Computed values

Compound; Symmetry; Theory; Result
Mn8N; I4/mmm; r²SCAN; "electric field gradient V_zz at N -0.74 ×10²¹ V/m²; nitrogen electric field gradient (EFG) asymmetry parameter 0.00; magnitude of the N quadrupole coupling constant 0.365 MHz; highest NQR transition frequency for N 0.273 MHz"
orthorhombic Rb₂PdBr₃F; Amm2; r²SCAN+rVV10; "electric field gradient V_zz at Rb 2.69 ×10²¹ V/m²; rubidium electric field gradient (EFG) asymmetry parameter 0.56; magnitude of the Rb quadrupole coupling constant 8.68 MHz; highest NQR transition frequency for Rb 4.56 MHz; electric field gradient V_zz at F 12.0 ×10²¹ V/m²; fluorine electric field gradient (EFG) asymmetry parameter 0.17"